r²SCAN run on Pb2ZnSe2Te (Immm) finished: formation enthalpy = -0.48 eV per atom
PBE+U run on strontium zinc manganese fluoride (SrZnMnF7) (C2) finished: magnetization M = 0.40 Bohr magnetons per atom
optB88-vdW run on Ag2TaNbO6 (R-3) finished: electron effective mass m* = 0.46 m_e
GGA-PBE run on magnesium zinc oxide (MgZn2O3) (P3m1), 17% unlike-species pairs, P3m1 ordering finished: average volume per atom = 12.3 A^3/atom
r²SCAN run on Hf2VCN2 (Imm2), -1.5% (010) biaxial strain (remark: not the ground state; doubtful) finished: cell parameter a = 3.092 angstrom, cell parameter along the b axis = 4.491 angstrom, cell parameter along the c axis = 9.256 angstrom, mass density = 11.58 g/cm3, average nearest-neighbor distance ⟨d_NN⟩ = 2.146 angstrom, minimum first-shell coordination distance d_min of Hf = 2.163 angstrom
HSE06@PBE run on Ge2Bi2Te5 (Cm) finished: computed minimum direct band gap = 0.524 eV
GGA-PBE run on Fe2PtPd3Ni6 intermetallic (Pmm2) finished: density of states within about 0.4 eV of the Fermi energy = 1.097 states/eV per atom, spin polarisation near the Fermi level = -57.38 %, max. atomic spin moment m_s = 3.104 μ_B
r²SCAN run on In3AlGaN2P3 (Cm), on the lattice of In3AlGaN2As3 finished: computed energy gap = 0.00 eV
revPBE run on BaSrNbTiO6 (P4mm) finished: density of states within about 0.2 eV of the Fermi energy = 0.198 states/eV per atom
HSE06@PBE run on LiGaF4 (P-43m) finished: computed minimum direct band gap = 7.963 eV
GGA-PBEsol run on cesium cadmium bromide (CsCdBr3) (P6_3/mmc) finished: cell parameter a = 7.621 angstrom, cell parameter along the c axis = 6.700 angstrom, mass density = 4.780 g/cm3, average nearest-neighbor distance ⟨d_NN⟩ = 2.974 angstrom; vs measured: a = 7.68, c = 6.73 Å (RbNiCl3 type, X-ray diffraction), density 4.77 g/cm³ (hexagonal)
TASK run on titanium tungsten oxide (TiWO5) (I4mm), in the unit cell of SnWO5 (remark: doubtful) finished: direction-averaged hole mass m_h (harmonic mean) = 1.716 m_e